First-principles data

- orthorhombic Cd2Zn2S3Se [Cmm2]: BEEF-vdW E_f -0.73 eV atom⁻¹